First-principles data

surface reaction HCO_ads → CH_ads + O_ads on single-crystal Ni(111)
functional: r2SCAN+rVV10//rev-vdW-DF2
remark: not checked against measurements
ΔE_r (each adsorbed species calculated separately): -0.60 eV

CHCHCHCHCH* dissociation to CHCHCH* + C₂H₂* on CoSi₂(111)-Si
functional: optB88-vdW//rev-vdW-DF2
remark: not checked against measurements
ΔE_r (each adsorbed species calculated separately): -0.11 eV